Calculated properties

tetragonal Pt<sub>2</sub>ZnGa in P4/mmm
functional: DFT (r2SCAN)
states at the Fermi level per eV per atom of its element (Pt 5d): 0.16
states at the Fermi level per eV per atom of its element (Zn 3d): 0.008
states at the Fermi level per eV per atom of its element (Ga 4s): 0.055
states at the Fermi level per eV per atom of its element (Ga 4p): 0.26

orthorhombic SrIn<sub>2</sub>S<sub>4</sub> in Fddd
functional: r²SCAN+rVV10
nearest neighbours (In–S): 2.42 Å
nearest neighbours (Sr–S): 3.08 Å